Computed values

bixbyite In2O3 in Ia-3, Ti on In's site, charge +1, on the In site with 6 O at 2.13 to 2.23 Å by DFT-r2SCAN (remark: such values missed their lab check, which had only other elements) => initial-state In 3d binding-energy shift from the perfect crystal (mean over 4 atoms 3.4 Å from the defect's centre, the lower in value of 2 sorts there) 0.36 eV, initial-state In 3d binding-energy shift from the perfect crystal (mean over 2 atoms 3.4 Å from the defect's centre, the higher in value of 2 sorts there) 0.42 eV, initial-state In 3d binding-energy shift from the perfect crystal (mean over 4 atoms 3.8 Å from the defect's centre) 0.38 eV